Simulation summary

* baddeleyite-type HfO2, H at an interstitial site paired with a substitutional La impurity at the Hf site (H(i)–La(Hf)), charge +1, spin 1/2, about C1 symmetry, nucleus: Hf with 7 O at 2.02 to 2.47 Å, 2.05 Å from the atom with the most spin: HSE06 hybrid DFT (remark: the isotropic part lacks core polarization) Hf-177 isotropic HFCC -22.5 MHz, dipolar ¹⁷⁷Hf hyperfine coupling constant T (A∥ = a_iso + 2T) -0.98 MHz